compound; symmetry; system; theory; remark; result
δ-molybdenum mononitride; P6_3mc; neutral O interstitial, 32-atom simulation cell; SCAN; -; density of states N(E) averaged over approximately E_F ± 0.4 eV 0.392 states/eV per atom
Ti4GeSi7; C2; Ti-site Hf (next to 10 Si), 8.33% Hf doping; r2SCAN; -; density of states N(E) averaged over approximately E_F ± 0.4 eV 0.331 states/eV per atom
WReO6; P4/mmm; -; PBE+rVV10L; -; density of states N(E) averaged over approximately E_F ± 0.4 eV 0.168 states/eV per atom
CuAl3; C2/m; -; r2SCAN; -; density of states N(E) averaged over approximately E_F ± 0.4 eV 0.323 states/eV per atom
α-ZrSi; Pnma; neutral Si vacancy, 32-atom cell; PBE; -; density of states N(E) averaged over approximately E_F ± 0.4 eV 0.440 states/eV per atom
bcc molybdenum; -; substitutional In, 1 out of 32; r2SCAN; -; density of states N(E) averaged over approximately E_F ± 0.4 eV 0.562 states/eV per atom
In3P2As; I4/mmm; In-site Zn (next to 1 As and 5 P), 1 out of 15; r2SCAN; -; density of states N(E) averaged over approximately E_F ± 0.4 eV 0.445 states/eV per atom
Si2CGe; P-4m2; -; r2SCAN; -; density of states N(E) averaged over approximately E_F ± 0.4 eV 0.164 states/eV per atom
TaPbS2; P6_3/mmc; neutral Pb vacancy defect, 32-atom simulation cell; PBE; doubtful; density of states N(E) averaged over approximately E_F ± 0.4 eV 0.376 states/eV per atom
CV2; P-3m1; -; PBEsol; -; density of states N(E) averaged over approximately E_F ± 0.4 eV 0.615 states/eV per atom
HfMoCN; P3m1; -; PBE; -; density of states N(E) averaged over approximately E_F ± 0.4 eV 0.372 states/eV per atom
MnNbBr6; P-31m; S substituting for Br, 5.56% S; rev-vdW-DF2; -; "density of states N(E) averaged over approximately E_F ± 0.4 eV 0.312 states/eV per atom; spin polarisation near the Fermi level 5.26 %; total spin moment per cell 13 μ_B; largest single-site spin moment (m_max) 4.189 μ_B"
MoGeSi; I4mm; Re substituting for Mo, 1 in 9; PBE; -; density of states N(E) averaged over approximately E_F ± 0.4 eV 0.187 states/eV per atom
GST124 (GeSb2Te4); R-3m; -; r2SCAN; -; density of states N(E) averaged over approximately E_F ± 0.4 eV 0.433 states/eV per atom
GeBiSbTe4; C2/m; -; r2SCAN; -; density of states N(E) averaged over approximately E_F ± 0.4 eV 0.411 states/eV per atom
D023 hafnium trialuminide; -; Hf-site Ta, 1 out of 10; r2SCAN+SOC; -; density of states N(E) averaged over approximately E_F ± 0.4 eV 0.265 states/eV per atom
Ti5Nb2N7; C2/m; -; r2SCAN; -; density of states N(E) averaged over approximately E_F ± 0.4 eV 0.426 states/eV per atom
Ge5Si2C5; Pm; neutral C-on-Si antisite (3-fold site), 24-atom cell; GFN1-xTB (tight binding); -; density of states N(E) averaged over approximately E_F ± 0.4 eV 0.130 states/eV per atom
MnFeNi4Pt2; I4/mmm; -; PBEsol; -; "density of states N(E) averaged over approximately E_F ± 0.4 eV 0.881 states/eV per atom; spin polarisation near the Fermi level -16.71 %; largest single-site spin moment (m_max) 3.280 μ_B; ΔH_mix relative to MnFeNi6 (Fm-3m) and MnFePt6 (Fm-3m) -36.38 meV atom⁻¹"
HfTiN2; P4/mmm; C substituting for N (next to 2 Hf and 4 Ti), 25% C; PBEsol; -; density of states N(E) averaged over approximately E_F ± 0.4 eV 0.347 states/eV per atom
Hf4AlN3; P6_3/mmc; neutral N vacancy defect (site 1 of 2), 48-atom simulation cell; PBE; -; density of states N(E) averaged over approximately E_F ± 0.4 eV 0.315 states/eV per atom
B2NAs; C2/m; C substituting for N, 12.5% C; PBE; -; density of states N(E) averaged over approximately E_F ± 0.4 eV 0.155 states/eV per atom
TiWAl6; P4/mmm; -; RPBE; -; density of states N(E) averaged over approximately E_F ± 0.4 eV 0.343 states/eV per atom
TaWAl10; P312; neutral Ta-on-Al antisite (site 2 of 5), 36-atom simulation cell; PBEsol; -; density of states N(E) averaged over approximately E_F ± 0.4 eV 0.253 states/eV per atom